Simulation summary

When trigonal SnCd2O3 [P-3m1, trigonal] is calculated with MACE-MPA-0 (machine-learned potential), the volume is 14.7 Å³/atom.

We ran r2SCAN on orthorhombic RuTiBa4O8 [Cmmm, orthorhombic] (at the lattice parameters of Sr4TiRuO8) and found that its mean distance to the nearest neighbour is 2.096 Å and its mean distance from the Ba site to its 9 nearest neighbours is 2.703 Å.

When monoclinic PdSc2Si2 [C2/m, monoclinic] (uniaxial strain ε = +2.4% along [001]) is calculated with r2SCAN (remark: doubtful: the average over energy may be far from the value at the Fermi level itself, and can even change the other way), the density of states within about 0.2 eV of the Fermi level is 0.684 states/eV per atom.

We ran r2SCAN on monoclinic Al2NiCo3 [Cm, monoclinic] and found that its volume is 11.8 Å³/atom.

We ran LDA on monoclinic C2MgN2Se2 [P21/c, monoclinic] and found that its hole mass (harmonic mean over directions) is 1.370 m_e.

When rhombohedral CrCsTe2 [R3m, rhombohedral] is calculated with WC, the net magnetic moment is 0.75 μB/atom.

We ran PBEsol on YBa2Ag3O6 [P4/mmm] (at 12 GPa) and found that its volume is 14.9 Å³/atom.

We ran MACE-MPA-0 (machine-learned potential) on orthorhombic Ti3Ni2Pt3Co [Imm2, orthorhombic] and found that its lowest optical phonon at the zone centre (negative if imaginary) is -112.3 cm⁻¹.